Within HSE06, F interstitial in amorphous In-Ga-Zn-O (In:Ga:Zn = 1:4:1) (mean over 3 sites with 2 Ga around the defect's anion) (remark: a learned potential made the glass; not checked against measurements; a lower hop is often missed; one hop doesn't show how mobile it is) is found to have a minimum E_a for a single F hop (q = -1) of 1.08 eV.

A phosphorus substitutional on selenium in 2H-tungsten diselenide (total magnetization (μB): 1 for q = 0, 0 for q = -1) was studied in HSE06 (remark: such values missed their lab check), where its FWHM at 0 K of the luminescence from electron capture by a centre of charge 0 equals 0.07 eV and its photoluminescence linewidth at 0 K for recombination of a valence-band hole with the defect in charge state -1 equals 0.04 eV.

Within r²SCAN + T-matrix and Boltzmann transport, a phosphorus substitutional on oxygen in cassiterite (stannic oxide) (P shifted off its lattice site (interstitial-like, adjacent vacancy), net defect charge +3, no phonon scattering by carriers, direction-averaged) (remark: this method missed its lab check on dopants that give free carriers; the defect's scattering is probably a little low) is found to have a lattice contribution to the thermal conductivity at room temperature with 1 × 10¹⁷ defects per cm³ of 47.0 W/m·K, a lattice thermal conductivity at room temperature for a defect concentration of 1 × 10¹⁸ cm⁻³ of 46.1 W/m·K, a lattice thermal conductivity at room temperature for a defect concentration of 1 × 10¹⁹ cm⁻³ of 39.2 W/m·K, a lattice contribution to the thermal conductivity at room temperature with 1 × 10²⁰ defects per cm³ of 20.5 W/m·K and a κ_L at room temperature with 1 × 10²¹ defects/cm³ of 7.03 W/m·K.

gaseous AsH(NEt2)2 (name: bis(diethylamino)arsine) was studied in B2GP-PLYP-D3(BJ)//ωB97X-D3(BJ) (remark: not checked against measurements; the ion is at best metastable), where its adiabatic electron affinity (AEA) equals -0.55 eV and its vertical electron detachment energy of the anion equals 0.72 eV.

P_Si substitution at the coincidence-site-lattice interface between tetragonal MoSi2(110) and a graphene bilayer (solute density one per 0.71 nm², 4:13 coincidence cell, 13.9° rotation, graphene strained by 2.1% and 1.8%) was studied in RPBE+D4 (remark: not checked against measurements; an idealized interface, with no sites tried inside the graphene), where its min E_seg vs. substitutional solute in bulk MoSi2 (E_seg < 0: segregation favored) equals -0.31 eV.

Si2Cl6 on C6H6-covered C54 TiSi2(111) (Si-terminated, initially 1.7 C6H6/nm²) (in-plane cell area 1.82 nm²) was studied in RPBE//rev-vdW-DF2 (remark: the same calculation in rev-vdW-DF2 missed its lab check on clean surfaces), where its adsorption energy E_ads (negative = bound) equals 0.46 eV.

Within transition-state theory with Eckart tunneling on PW6B95-D3(BJ)//ωB97X-D3(BJ), the gas-phase protolysis GaF3 + PH3 → Ga(PH2)F2 + HF (remark: the same calculation in ωB97M-V missed its lab check on rates) is found to have a log10(k_∞/cm³ molecule⁻¹ s⁻¹) at 100 °C of -18.4, a log10(k_∞/cm³ molecule⁻¹ s⁻¹) at 200 °C of -17.3, a log10(k_∞/cm³ molecule⁻¹ s⁻¹) at 300 °C of -16.5 and a log10(k_∞/cm³ molecule⁻¹ s⁻¹) at 400 °C of -15.9.

Within r²SCAN+rVV10, Sr-doped, O-deficient Pca2_1 HfO2 with Sr on 3.12% of cation sites and O vacancies on 1.56% (charge-compensating) plus 3.12% (uncompensated) of the O sites (0 GPa, one Hf31SrO61 quasirandom supercell, spatially uniform +P to −P switching, tetragonal pathway) is found to have a cell volume per cation at the saddle point of 33.31 Å^3 and a calculated band-gap energy (at the transition state) of 1.8 eV.

Within r2SCAN, a Ga atom (with a share of the trapped electrons; neighbours O at 1.93, 1.95 and 1.99 Å; nearest metal Zn at 2.51 Å; 1.77 Å from the defect) at an O vacancy with one H 3.9 Å away (charge -1; as H on metal; the missing O was bonded to 1 In, 2 Ga and 1 Zn; the metals nearest to the vacant site are Zn at 1.5 Å, Ga at 1.8 Å, Ga at 2.1 Å, Zn at 2.6 Å and In at 3.6 Å) in amorphous oxide with a metal composition of In:Ga:Zn = 2:3:1 (remark: a learned potential made the glass; metals trap two of the electrons, and in HSE06 such forms are almost never as stable as charge +1) is found to have a gain ΔN_s in sphere-integrated s-state occupation, referenced to the same atom in the defect-free system of 0.21.

Within RPBE on r²SCAN geometries, V on Os's site at the I2 stacking fault on (0001) in osmium (Os) (#194) (remark: not checked against measurements) is found to have a segregation energy at the site closest to the fault plane (negative = bound) of -0.044 eV.

An O atom (bonded to H and C) of intact adsorbed EtCOOH on bare Co(0001) (coverage 1.19 per nm²) was studied in RPBE ΔSCF on r²SCAN+rVV10 geometries (remark: its lab check passed, but had no case like this), where its O 1s BE (vs. E_F, one-point calibration to experiment) equals 533.52 eV.

Within r²SCAN+rVV10 on r²SCAN geometries, nickel interstitial in amorphous ZrO2 (defect charge +2, E_F at mid-gap, mean over cells (lowest-energy site in each)) (remark: not checked against measurements; a learned potential made the glass) is found to have a solution energy relative to bulk Ni of -0.30 eV and a solution energy with a gas-phase Ni atom as reference of -5.15 eV.

Within rev-vdW-DF2//r²SCAN+rVV10, the reaction Zr(dmae)2* + F* + Hdmae(g) → Zr(dmae)3* + HF(g) (dmae = 2-dimethylaminoethoxide) at the added Zr atom (originally bonded to 6 F) on β-ZrF4(100) + 1 ZrF4 unit (surface area of 1.54 nm² per cell) (remark: not checked against measurements) is found to have a ΔE of ligand uptake of 0.03 eV.

monoclinic (P21/c) HfO2 with La on 3.12% of the cation sites and P on 3.12% of the cation sites (stress-free, one quasi-random Hf30LaPO64 cell) was studied in r²SCAN+rVV10 (remark: not checked against measurements), where its VRH bulk modulus equals 195 GPa and its Hill-averaged shear modulus equals 85 GPa.

Zn at the Rh(111)/α-Al2O3(0001) coincidence interface with Al-terminated α-Al2O3 (most compressed Rh site substituted (one solute per 0.75 nm²), 3:1 commensurate cells, misorientation 30°, Al2O3 strains -2.2% and -2.2%) was studied in r2SCAN (remark: not checked against measurements; an idealized interface, with no sites tried inside the Al2O3; the cell's two interfaces act on each other across the thin layer; the host has moments that may be an artifact), where its ΔE_seg (bulk Rh substitutional reference, negative = exothermic segregation) equals -0.19 eV.

Ir(acac)3/Ir(100) (acac: acetylacetonate) was studied in detailed balance with unit sticking on rev-vdW-DF2 (remark: this method missed its lab check on binding energies), where its lg(k_des/s⁻¹) at T = 200 °C equals -10.8, its lg(k_des/s⁻¹) at T = 300 °C equals -5.0 and its lg(k_des/s⁻¹) at T = 400 °C equals -1.0.

A lanthanum substitutional on indium in indium(III) nitride (InN) (charge state q = 0) was studied in PBEsol (remark: the host's gap nearly or wholly closes in this functional), where its on-site IFC of La (softest axis) equals 11.8 eV/Å², its intermediate principal on-site spring constant k_mid of lanthanum equals 13.6 eV/Å² and its on-site force constant of La along the stiffest direction equals 13.6 eV/Å².

The band of the O-H stretch of weakly hydrogen-bonded OH bonded to Si (the higher in wavenumber of 2 such; 2 modes per cell) at the reacting site before the step O-H* + Si(nPr)(OMe)3 → O-Si(OMe)3* + C3H8 on hydroxylated α-cristobalite SiO2(101) (single silanols, 4.9 OH/nm²) (in-plane cell area of 1.6 nm²) was studied in PBEsol (remark: not checked against measurements), where its surface-normal component of the infrared intensity per cell equals 2.1 km/mol.

Within optB88-vdW//rev-vdW-DF2, Mo(acac)3 on Mo(110) with 9.1 preadsorbed H atoms per nm² (1.75 nm² cell, acac: acetylacetonate) (remark: the same calculation in rev-vdW-DF2 missed its lab check on clean surfaces) is found to have an adsorption energy E_ads (negative = bound) of -5.32 eV and a ΔE_ads relative to the clean surface (positive = weaker adsorption) of 1.19 eV.

A complex of an oxygen vacancy defect and a titanium substitutional on hafnium in monoclinic hafnium dioxide (O site with Hf coordination number 3 and average bond distance 2.08 Å, supercell moment 2 μB for charge 0, 1 μB for charge -1, metastable atomic arrangement for charge -1) was studied in DD-r²SCAN (remark: the host also self-traps holes; such values missed their lab check), where its classical (Franck-Condon) emission energy for radiative hole capture at charge -1 equals 3.99 eV and its vertical optical transition energy for hole ionization at q = 0 equals 5.89 eV.

Within LAK on r²SCAN geometries, an O atom (bonded to 2 In and 2 Zn at 1.94 to 2.24 Å) in amorphous In-Ga-Zn oxide (In:Ga:Zn = 2:1:3) (defect-free, quenched sample 4) (remark: such values missed their lab check; a learned potential made the glass) is found to have a C_Q(¹⁷O) of 2.19 MHz.

A complex of interstitial hydrogen and gold at a substitutional site in silicon (Si) (lowest-energy configuration for each charge state) was studied in HSE06 (remark: the spin is unsure), where its hydrostatic strain-induced shift in formation energy for charge state q = 0 at ΔV/V = -1.5% equals 60 meV, its hydrostatic strain-induced shift in formation energy for charge state q = 0 at ΔV/V = +1.5% equals -61 meV, its E_f(ε) − E_f(0) for charge state q = 0, biaxial strain ε = -2% in the (001) plane, most favorable orientation equals 12 meV, its E_f(ε) − E_f(0) for charge state q = 0, biaxial strain ε = +2% in the (001) plane, most favorable orientation equals -225 meV, its ΔE_form (-1% strain, uniaxial stress ∥ [110], q = 0, most stable orientation) equals 0 meV and its ΔE_form (+1% strain, uniaxial stress ∥ [110], q = 0, most stable orientation) equals -90 meV.

Within optB88-vdW//rev-vdW-DF2, the reaction Al(CH3CH(CH2)CH3)2(EtCp)* → Al(CH3CH(CH2)CH3)(EtCp)* + CH3CH(CH2)CH3* on Al/Ru-terminated RuAl(110) (remark: the same calculation in rev-vdW-DF2 missed its lab check) is found to have an E_TS − E(gas-phase reactant) of -3.08 eV.

A surface Ga atom (bonded to 3 As, and to F of the adsorbate; 0.4 Å below the adsorbate-free surface's top heavy atom) beside reacted XeF2 (split into Xe (with no bond to the surface), F (on Ga) and F (on As)) on pristine In0.5Ga0.5As(110) (adsorbate coverage of 0.69 per nm²) was studied in r²SCAN ΔSCF on r²SCAN+rVV10 geometries (remark: its lab check passed, but had no case like this; the alloy is an ordered stand-in; other products may be lower), where its ΔBE(Ga 2p3/2) vs. the substrate peak equals -0.13 eV, its initial-state Ga 2p3/2 chemical shift referenced to the substrate signal equals -0.65 eV and its final-state relaxation term in BE(Ga 2p3/2) − BE(substrate Ga 2p3/2) equals 0.52 eV.